orthorhombic ZrMoSi (space group #62), (0 1 0) facet, 5.2 Å thick | PET-OMat-S (machine-learned potential) | surface energy per unit area: 2.43 J m-2
triclinic Sc8Hf2Zr (space group #2), (1 1 0) facet, 8.6 Å thick | HSE06 hybrid DFT (remark: doubtful: it includes the strain energy of another functional's geometry) | surface energy per unit area: 1.54 J m-2
cubic PbF3 (space group #225), (0 0 1) facet, 9.0 Å thick | r2SCAN meta-GGA | surface energy per unit area: 0.17 J m-2
hexagonal Pd3Ni3Ge2Si (space group #189), (10-10) facet, 16.1 Å thick | HSE06 hybrid DFT (remark: doubtful: it includes the strain energy of another functional's geometry) | surface energy per unit area: 1.61 J m-2